amorphous form of InGaZnO4, In atom (bonded to 6 O at 2.07 to 2.32 Å), defect-free, melt-quenched sample 4 / HSE06 on r²SCAN geometries (remark: such values missed their lab check, which had only other elements; a learned potential made the glass) / ¹¹⁵In quadrupole coupling C_Q (eQV_zz/h) -213 MHz